Calculations on Li7W5O16 (space group #1) with derived from Berry phases for the Born charges (r2SCAN+U) yield a largest principal value of Z*(W) of 7.45 e.

Calculations on WO2F (space group #15) with derived from Berry phases for the Born charges (r2SCAN+U) yield a largest principal value of Z*(W) of 10.01 e.

With derived from Berry phases for the Born charges (r2SCAN+U), we obtain for Y2W2O7 (space group #88) a largest principal value of Z*(W) of 6.05 e.